Calculated properties

hydrogen interstitial close to the amorphous HfO$_{2}$/amorphous In$_{2}$O$_{3}$ interface, within amorphous HfO$_{2}$, 3.4 Å off interface 1, attached to 1 O in charge state q = +1, to 2 Hf in charge state q = -1; HISS (remark: one site in one model; one charge is only metastable; its depth differs with its charge; the same calculation in HSE06 missed its lab check); ε(+1/0) − E$_{VBM}$, a-In$_{2}$O$_{3}$ 6.51 eV